formula  symmetry  case  method  result
CuBS2  P-4m2  -  r2SCAN  magnetic moment 0.00 μB/atom
ZrNb2N4 (zirconium niobium nitride)  Pbcn  nonmagnetic calculation  r2SCAN  formation energy -1.29 eV/atom
Ti5NiN (titanium nickel nitride)  C2/m  -  r2SCAN  density 5.20 g/cm³; energy above competing phases 61 meV/atom; cohesive energy 5.39 eV/atom; states at Fermi level 0.86 per eV per atom
GeNb2O7  P1  -  r²SCAN+rVV10  computed band gap 2.77 eV
BiRuTaO7  Pnma  -  r²SCAN+rVV10  largest atomic moment 0.74 μB; magnetisation 0.00 T; lead of parallel spins over the best other order -43 meV per magnetic atom
Ga7B3  P-3m1  -  r2SCAN  magnetic moment 0.00 μB/atom
LaNbSe4 (lanthanum niobium selenide)  P21/c  -  r²SCAN+rVV10  density 5.98 g/cm³; energy above competing phases 91 meV/atom; cohesive energy 5.07 eV/atom; states at Fermi level 0.07 per eV per atom
SrW2O7  P-1  -  r2SCAN  formation energy -2.63 eV/atom
intermetallic NiZn3  Pm-3m  -  r2SCAN  bulk modulus 135 GPa
Nb2V5MnSiB4  I4cm  -  r2SCAN  volume 11.2 Å³/atom
Sn2Ge (tin germanide)  C2/m  (21-1) surface plane  r2SCAN  surface energy 0.78 J/m2
ZrMnOs  Imma  -  r2SCAN  volume 16.3 Å³/atom
FeVO3 (iron vanadium oxide)  R32  start: HSE06  spin-polarised G0W0@HSE06 (with r²SCAN+U's spin-orbit coupling added)  band gap by G0W0 from HSE06 with spin-orbit coupling 1.42 eV; splitting of the conduction edge between the spins by G0W0 from HSE06 with spin-orbit coupling 1.68 eV; margin from the conduction edge up to the lowest empty d level by G0W0 from HSE06 with spin-orbit coupling 0.00 eV
LiInSe2 (lithium indium selenide)  R-3m  -  a photovoltaic cell's simulation (drift-diffusion, with HSE06's gap and AMSET on r²SCAN's bands)  cell efficiency under the laser at 450 nm 29.5 %; fill factor under the laser at 450 nm 80 %; short-circuit current per watt under the laser at 450 nm 348 mA/W; open-circuit voltage under the laser at 450 nm 1.06 V
Ba3RuO5 (barium ruthenium oxide)  P4/mmm  -  r2SCAN  density 6.57 g/cm³; energy above competing phases 0 meV/atom; cohesive energy 5.36 eV/atom; states at Fermi level 0.19 per eV per atom
VPd6Te2 (vanadium palladium telluride)  I4mm  double counting: fixed, bands: pbesol, kelvin: 600  PBEsol+DMFT at 600 K with a fixed double counting  magnetic ions' share of the states at the poorer edge of the gap by DMFT, taken as 0 if there is no gap or a wide band sets it 0.00 %